## bond cleavage in isolated MgCl(SH)⁻ giving MgCl⁻ + SH
ωB97M-V//ωB97X-D3(BJ) results
remark: not checked against measurements
0 K dissociation energy: 2.85 eV